Calculated properties

Within PET-OMat-S (machine-learned potential), the (100) surface of V2RhGa (space group I4/mmm) (4.1 Å film) is found to have a specific surface energy of 1.89 J m-2.